Calculations on Al2AsP (P-4m2) with MS2 yield an energy of mixing from AlAs and AlP in the F-43m structure of 8.012 meV/atom.
With HSE06, we obtain for ordered AlAs0.25P0.75 (P-43m) (remark: doubtful: it includes the strain energy of another functional's geometry) an energy of mixing from AlAs and AlP in the F-43m structure of 6.721 meV/atom.